Simulation summary

the (001) NaCa₂IO₆ surface (P2₁/c) was studied in DD-RSH-CAM, as a correction to r2SCAN+rVV10, where its DD-RSH-CAM ionization potential equals 6.88 eV and its electron affinity χ calculated with DD-RSH-CAM equals -0.27 eV.
The (100) face of hafnon (hafnium(IV) silicate) was studied in DD-RSH-CAM, as a correction to r2SCAN, where its DD-RSH-CAM ionization potential equals 10.18 eV and its electron affinity χ calculated with DD-RSH-CAM equals 1.23 eV.